When Rb3LiSe2 [#72] is calculated with r2SCAN+rVV10, the conduction-band effective mass is 0.32 mₑ. When CaReO3 [#44] is calculated with r2SCAN shifted to the HSE06 gap, the theoretical energy difference ΔE (absorption onset minus band gap) is 0.01 eV, the direct optical absorption onset E_onset at 10 μm⁻¹ is 3.00 eV, the direct optical absorption coefficient α at λ = 589 nm is 0.00 per μm and the ideal solar cell efficiency for a 0.5 μm thick absorber with direct absorption only is 15.3 %. When La2PtAgGe4 [#38] is calculated with DFT (r2SCAN), the plasma energy ħω_p is 3.18 eV, the RMS Fermi velocity is 5.00 ×10⁵ m/s, the product of resistivity and mean free path is 27.0 ×10⁻¹⁶ Ω m², the smallest principal plasma frequency is 2.54 eV, the ħω_p (max) is 3.76 eV and the product of resistivity and electron mean free path along the most favourable axis is 21.4 ×10⁻¹⁶ Ω m². When Li2AcBS4 [I-42m] is calculated with DFT (r2SCAN), the energy above the ground-state hull is 27 meV per atom, the E_coh per atom is 4.63 eV per atom, the mass density is 4.16 g/cm³ and the energy of formation including the spin-orbit interaction is -1.538 eV per atom. When KAgMoCl6 [#163] is calculated with r2SCAN+U+rVV10, the energy above the ground-state hull is 62 meV per atom and the mass density is 3.02 g/cm³. We ran DFT (r2SCAN) on La3Ni2Cu9 [#71] and found that its mean Bader charge on lanthanum atoms is 1.42 e, its mean Bader charge on nickel atoms is -0.36 e and its mean Bader charge on copper atoms is -0.39 e. We ran DFT (r2SCAN) on Sr2Au3In5 [#36] and found that its cell volume per atom is 24.5 Å³ per atom. When Ca2PdGe3 [#191] is calculated with DFT (r2SCAN), the mean Bader charge on calcium atoms is 1.43 e, the mean Bader charge on palladium atoms is -0.92 e and the mean Bader charge on germanium atoms is -0.64 e. We ran r2SCAN+U on LiCr(PO4)(OH) [P-1] and found that its number of electrons in occupied 2p states per O atom is 5.1 and its band center ε_2p − E_VBM of occupied O states is -3.80 eV. We ran DFT (r2SCAN) on Fe14GaSi [#123] and found that its number of electrons in occupied 3d states per Fe atom is 6.8, its Fe 3d-band center vs. EF (occupied states) is -2.65 eV, its number of electrons in occupied 4s states per Ga atom is 1.3, its Ga 4s-band center vs. EF (occupied states) is -7.76 eV, its number of electrons in occupied 4p states per Ga atom is 2.8 and its Ga 4p-band center vs. EF (occupied states) is -4.16 eV. When SrPt2Ge [Pnma] is calculated with DFT (r2SCAN), the distance between the nearest platinum and germanium atoms is 2.54 Å and the distance between the nearest strontium and platinum atoms is 3.03 Å. When MgPt2Sn2 [Pmmn] is calculated with DFT (r2SCAN), the DOS at the Fermi level is 0.29 per eV per atom.